Simulation summary

Compound  Symmetry  Case  Functional  Length of lattice vector a [angstrom]  Lattice constant c [angstrom]  Average nearest-neighbor distance at the 12-coordinate dopant site [angstrom]  per-atom volume change ΔV/V0 [%]
NaBeAs  P63/mmc  Sr substituting for Na, 1 in 8  r²SCAN  3.826  9.008  3.185  1.990